Computed values

FePt2Al4 (R-3m, #166) by DFT (r2SCAN) => density of states at the Fermi level 0.22 per eV per atom
TlLaI (R-3m, #166) by r²SCAN+rVV10 => convex hull distance ΔE_hull 0.0 meV per atom, cohesive energy (E_coh) 3.80 eV/atom, ρ 7.04 g cm⁻³, E_form (SOC) -1.147 eV/atom
ordered Hf0.5Ti0.5Fe2 (P-3m1, #164) by DFT (r2SCAN) => atomic volume 13.9 A^3/atom
CdSn2F6 (P-1, #2) by r²SCAN+rVV10 => principal EFG component Vzz at the Cd site 3.02 ×10²¹ V/m², EFG asymmetry parameter η at the Cd site 0.19
Cr3Rh3Ir2 (Immm, #71) by DFT (r2SCAN) => shortest Cr–Ir distance 2.64 Å, shortest Cr–Rh distance 2.68 Å
Cs2Ti6O13 (C2/m) by r²SCAN shifted to the HSE06 gap => photon energy at which the direct absorption coefficient reaches 1 μm⁻¹ 4.47 eV, calculated onset energy in excess of the band gap Eg 0.31 eV, photon energy at which the direct absorption coefficient reaches 10 μm⁻¹ 4.59 eV, coefficient of direct absorption for 589 nm light 0.00 per μm, ideal PCE at 0.5 μm absorber thickness (direct transitions only) 0.0 %
La16Ni8O33 (I-4) by r²SCAN+U => atomic volume 13.4 A^3/atom
Hf2Au2In (P4_2/mnm, #136) by DFT (r2SCAN) => average Bader volume of Hf 14.6 Å³, average Bader volume of Au 23.9 Å³, average Bader volume of In 22.4 Å³
Sc2Fe2B2C (C2/m, #12) by DFT (r2SCAN) => average Bader volume of Sc 10.1 Å³, average Bader volume of Fe 11.4 Å³, average Bader volume of B 12.7 Å³, average Bader volume of C 11.9 Å³
Ba2ErCl7 (P2_1/c, #14) by hybrid DFT (HSE06) (remark: 4f levels left out) => calculated bandgap 6.32 eV
CeRh2O5 (Pnma, #62) by DFT (r2SCAN) => r2SCAN gap without SOC 0.78 eV
C4H12CuN10O8 (P2_1/c, #14) by r²SCAN+rVV10 => saturation magnetic polarisation Js 0.037 T
NiHf4S8 (C2/m, #12) by DFT (r2SCAN) => atomic volume 19.9 A^3/atom
TlCrP2O7 (P21/c) by r²SCAN+U => shortest P–O distance 1.49 Å, shortest Cr–O distance 1.94 Å, shortest Tl–O distance 2.81 Å
La5Pt3Cu2Al15 (I4mm, #107) by DFT (r2SCAN) => density of states at the Fermi level 0.42 per eV per atom
β-gallium oxyhydroxide by DFT (r2SCAN) => modulus of rigidity (G) 101 GPa, elastic modulus 249 GPa, Poisson coefficient 0.23, ρ 5.41 g cm⁻³, bulk modulus (K) 150 GPa, Ranganathan–Ostoja-Starzewski anisotropy index 0.22 [observed: GaO(OH) (orthorhombic, Pnma): density 5.2 g/cm³]